Mo₇Ru (Im3̄m, no. 229) by r2SCAN → formation energy 0.07 eV/atom
CeMgP₂Pd₂ (P3̄m1, no. 164) by LDA → formation energy -1.01 eV/atom
AlGaNiPt₂Ti (Pmm2, no. 25), Pmm2 ordered phase, 100% dissimilar pairs by PBEsol → formation energy -0.69 eV/atom
As2STe2 (P2/m) by r²SCAN+D4 → formation energy 0.01 eV/atom
Mg₅Se₃Te₄Zn₂ (R3m, no. 160) by PBEsol → formation energy -0.84 eV/atom
BeGe₂HgP₄ (I4̄, no. 82) by r2SCAN → formation energy -0.13 eV/atom
EuGa₂Zn (Cmcm, no. 63) by PBEsol → formation energy -0.47 eV/atom
CuGa₂Ta (P4/mmm, no. 123) by MS2 → formation energy -0.24 eV/atom
Pb5Sn2S7 (Immm) by r2SCAN → formation energy -0.59 eV/atom
CdHg2ZnTe4 (R3m) by LDA (remark: doubtful: it includes the strain energy of another functional's geometry) → formation energy -0.12 eV/atom
Ga7AlSe8 (P3m1) by vdW-DF2 → formation energy -0.63 eV/atom
Co₂HfSi₆TiZr₂ (Cm, no. 8) by r²SCAN-L (remark: doubtful: it includes the strain energy of another functional's geometry) → formation energy -0.30 eV/atom
CeAu2Ga2 (I4/mmm) by PET-OMat-S (machine-learned potential) → formation energy -0.58 eV/atom
Se₂SnTe₂Zr (Cm, no. 8) by rev-vdW-DF2 → formation energy -0.64 eV/atom
HgCu2SbS4 (I-42m) by N12 → formation energy -0.11 eV/atom
IrO₆RhSr (P3̄1c, no. 163) by PBEsol → formation energy -1.31 eV/atom
Br₃Cl₂Cs₂GeI (Cm, no. 8) by PBEsol → formation energy -1.30 eV/atom
Br₃CsYb (Pm3̄m, no. 221) by PBEsol (remark: doubtful: two programs disagree under PBEsol) → formation energy -2.18 eV/atom
Ba₂O₆WZn (Fm3̄m, no. 225) by HSE06 → formation energy -2.53 eV/atom
N₃Sc₂Ti (P3̄m1, no. 164) by PET-OMAD-S (machine-learned potential) → formation energy -2.07 eV/atom
La5Sn3 (P63/mcm) by LDA (remark: doubtful: it includes the strain energy of another functional's geometry) → formation energy -0.69 eV/atom
In2Ga7 (P-31m) by r2SCAN → formation energy 0.11 eV/atom
Sb₂SrZr (R3̄m, no. 166) by MACE-MPA-0 (machine-learned potential) → formation energy -0.82 eV/atom
SrZnF4 (Cmcm) by r2SCAN → formation energy -3.37 eV/atom
Cu₂S₂Sr (I4/mmm, no. 139) by optB88-vdW → formation energy -1.11 eV/atom
Ag₂GaInO₄ (P3̄m1, no. 164) by LDA (remark: doubtful: it includes the strain energy of another functional's geometry) → formation energy -1.34 eV/atom
BaCdFSb (P4/nmm, no. 129) by SevenNet-0 (machine-learned potential) → formation energy -1.80 eV/atom
Sb3S2 (I4/mmm) by optB88-vdW → formation energy 0.10 eV/atom
Se₃TeTi₂ (R3m, no. 160) by rVV10 → formation energy -0.86 eV/atom
AlBr₆Mg (Fm3̄m, no. 225) by PBEsol → formation energy -1.02 eV/atom
BaO₆Pb₂Ti (F4̄3m, no. 216) by r2SCAN → formation energy -2.23 eV/atom
Au₅InS₄ (P1̄, no. 2) by vdW-DF-C09 (remark: doubtful: it includes the strain energy of another functional's geometry) → formation energy -0.05 eV/atom